Al3PtRhRu in No. 38 by PET-MAD-S 1.6 (machine-learned potential) → lowest optical-branch frequency at the BZ center (negative for an imaginary mode) 78.37 cm-1
As2HfPtSr in No. 119 by HSE → lowest optical-branch frequency at the BZ center (negative for an imaginary mode) 38.73 cm-1